Computed values

When RbBeF₃ (P2₁2₁2₁, orthorhombic) is calculated with r2SCAN shifted to the HSE06 gap, the onset of direct absorption at 1 per μm is 9.43 eV, the computed onset above band gap is 0.33 eV, the onset of direct absorption at 10 per μm is 10.24 eV, the direct absorption at 589 nm is 0.00 per μm and the efficiency of an ideal solar cell 0.5 μm thick by direct absorption is 0.0 %.

When Rb₂ICl (R3̄m, rhombohedral) is calculated with r2SCAN+rVV10 shifted to the HSE06 gap, the onset of direct absorption at 1 per μm is 4.93 eV, the computed onset above band gap is 0.06 eV, the onset of direct absorption at 10 per μm is 6.03 eV, the direct absorption at 589 nm is 0.00 per μm and the efficiency of an ideal solar cell 0.5 μm thick by direct absorption is 0.0 %.

We ran r2SCAN+rVV10 shifted to the HSE06 gap on C₂H₁₂MoN₆O₄ (P2₁/m, monoclinic) and found that its onset of direct absorption at 1 per μm is 5.79 eV, its computed onset above band gap is 0.10 eV, its onset of direct absorption at 10 per μm is 5.96 eV, its direct absorption at 589 nm is 0.00 per μm and its efficiency of an ideal solar cell 0.5 μm thick by direct absorption is 0.0 %.

We ran r2SCAN+rVV10 shifted to the HSE06 gap on KInSiS₄ (Cmcm, orthorhombic) and found that its onset of direct absorption at 1 per μm is 3.40 eV, its computed onset above band gap is 0.66 eV, its onset of direct absorption at 10 per μm is 4.53 eV, its direct absorption at 589 nm is 0.00 per μm and its efficiency of an ideal solar cell 0.5 μm thick by direct absorption is 1.7 %.

We ran r2SCAN+rVV10 shifted to the HSE06 gap on C8H10Br2N6Zn (P-1) and found that its onset of direct absorption at 1 per μm is 3.90 eV, its computed onset above band gap is 0.10 eV, its onset of direct absorption at 10 per μm is 4.18 eV, its direct absorption at 589 nm is 0.00 per μm and its efficiency of an ideal solar cell 0.5 μm thick by direct absorption is 0.1 %.

When CH₇F₅N₄Zr (Pnma, orthorhombic) is calculated with r2SCAN+rVV10 shifted to the HSE06 gap, the onset of direct absorption at 1 per μm is 6.40 eV, the computed onset above band gap is 0.29 eV, the onset of direct absorption at 10 per μm is 7.46 eV, the direct absorption at 589 nm is 0.00 per μm and the efficiency of an ideal solar cell 0.5 μm thick by direct absorption is 0.0 %.

We ran r2SCAN shifted to the HSE06 gap on RaMgPH (P3m1, trigonal) and found that its onset of direct absorption at 1 per μm is 3.01 eV, its computed onset above band gap is 0.34 eV, its onset of direct absorption at 10 per μm is 3.16 eV, its direct absorption at 589 nm is 0.00 per μm and its efficiency of an ideal solar cell 0.5 μm thick by direct absorption is 3.9 %.

We ran r2SCAN shifted to the HSE06 gap on NaSb(PO₄)₂ (C2/m, monoclinic) and found that its onset of direct absorption at 1 per μm is 4.98 eV, its computed onset above band gap is 0.43 eV, its onset of direct absorption at 10 per μm is 5.58 eV, its direct absorption at 589 nm is 0.00 per μm and its efficiency of an ideal solar cell 0.5 μm thick by direct absorption is 0.0 %.

When CsGaH₄ (P4₂/nmc, tetragonal) is calculated with r2SCAN shifted to the HSE06 gap, the onset of direct absorption at 1 per μm is 5.96 eV, the computed onset above band gap is 0.22 eV, the onset of direct absorption at 10 per μm is 6.09 eV, the direct absorption at 589 nm is 0.00 per μm and the efficiency of an ideal solar cell 0.5 μm thick by direct absorption is 0.0 %.

We ran r2SCAN+rVV10 shifted to the HSE06 gap on Ge(IO₃)₄ (P1̄, triclinic) and found that its onset of direct absorption at 1 per μm is 4.54 eV, its computed onset above band gap is 0.25 eV, its onset of direct absorption at 10 per μm is 4.85 eV, its direct absorption at 589 nm is 0.00 per μm and its efficiency of an ideal solar cell 0.5 μm thick by direct absorption is 0.0 %.

We ran r2SCAN shifted to the HSE06 gap + SOC on Rb2PbBr4 (Pbam) and found that its onset of direct absorption at 1 per μm is 3.49 eV, its computed onset above band gap is 0.34 eV, its onset of direct absorption at 10 per μm is 3.85 eV, its direct absorption at 589 nm is 0.00 per μm and its efficiency of an ideal solar cell 0.5 μm thick by direct absorption is 1.1 %.

When PbZrO₃ (Pnma, orthorhombic) is calculated with r2SCAN shifted to the HSE06 gap + SOC, the onset of direct absorption at 1 per μm is 3.44 eV, the computed onset above band gap is 0.08 eV, the onset of direct absorption at 10 per μm is 3.99 eV, the direct absorption at 589 nm is 0.00 per μm and the efficiency of an ideal solar cell 0.5 μm thick by direct absorption is 1.5 %.

We ran r2SCAN+U+rVV10 shifted to the HSE06 gap on Cs₃CoBr₅ (I4/mcm, tetragonal) and found that its onset of direct absorption at 1 per μm is 4.13 eV, its computed onset above band gap is 0.08 eV, its onset of direct absorption at 10 per μm is 5.12 eV, its direct absorption at 589 nm is 0.00 per μm and its efficiency of an ideal solar cell 0.5 μm thick by direct absorption is 0.0 %.

When CsAuSe (Cmcm, orthorhombic) is calculated with r2SCAN+rVV10 shifted to the HSE06 gap, the onset of direct absorption at 1 per μm is 2.93 eV, the computed onset above band gap is 0.35 eV, the onset of direct absorption at 10 per μm is 3.68 eV, the direct absorption at 589 nm is 0.00 per μm and the efficiency of an ideal solar cell 0.5 μm thick by direct absorption is 4.5 %.

We ran r2SCAN shifted to the HSE06 gap on Ba2(OH)2IBr (P3m1) and found that its onset of direct absorption at 1 per μm is 5.43 eV, its computed onset above band gap is 0.68 eV, its onset of direct absorption at 10 per μm is 5.65 eV, its direct absorption at 589 nm is 0.00 per μm and its efficiency of an ideal solar cell 0.5 μm thick by direct absorption is 0.0 %.

We ran r2SCAN+U shifted to the HSE06 gap on SrFePuO₆ (P3̄1c, trigonal) and found that its onset of direct absorption at 1 per μm is 2.79 eV, its computed onset above band gap is 0.04 eV, its onset of direct absorption at 10 per μm is 2.82 eV, its direct absorption at 589 nm is 0.00 per μm and its efficiency of an ideal solar cell 0.5 μm thick by direct absorption is 7.2 %.